Computed values

HISS predicts that nitrogen substituting for oxygen in amorphous InGaZnO<sub>4</sub> with a low density of 4.75 g/cm³ (at an O site originally bonded to Ga at 1.82 Å, In at 2.15 Å, In at 2.16 Å) (remark: a learned potential made the glass; not checked against measurements, and a related check on crystals missed; a single hole may be bound too weakly; one site in one model) has a correlation energy U including structural relaxation of 1.53 eV.

TASK predicts that a Si dangling bond back-bonded to three C atoms near the interface of SiO<sub>2</sub> on the polar faces of 4H-SiC (model 2) (0.8 Å into the 4H-SiC from interface 1, the Si face, (0001), of 4H-SiC against SiO2) (remark: one site in one model; the same calculation in HSE06 failed its lab check) has a Hubbard U of the defect level, U_eff, with q = 0 as the middle charge state of 1.29 eV.

HSE06 predicts that interstitial oxygen in amorphous gallium zinc oxide (Ga:Zn = 1:1) (at a site where it rests at charge 0 as a peroxide ion, with O bonded to Ga at 1.98 Å, Zn at 2.15 Å, and O bonded to Ga at 1.92 Å, Zn at 1.98 Å, Zn at 2.15 Å) (remark: a learned potential made the glass; not checked against measurements, and a related check on crystals missed; a single hole may be bound too weakly; one site in one model) has a correlation energy U including structural relaxation of -1.01 eV.

DD-PBE0 gives oxygen interstitial (O_i) in a-In-Ga-Zn-O with In:Ga:Zn = 2:1:2 (at a site where it rests at charge 0 as a peroxide ion, with O bonded to Ga at 1.98 Å, In at 2.24 Å, and O bonded to Zn at 1.95 Å, Zn at 1.99 Å) (remark: a learned potential made the glass; not checked against measurements, and a related check on crystals missed; a single hole may be bound too weakly; one site in one model; a lower form of another sort isn't counted) a correlation energy U including structural relaxation of -1.28 eV.